Computed values

With r2SCAN+rVV10, we obtain for the FeSi-type RuGe (100) surface a surface energy σ of 2.09 J m-2.
With PBE, we obtain for the (10-11) surface of YAuSi (P63mc) a surface energy σ of 1.30 J m-2.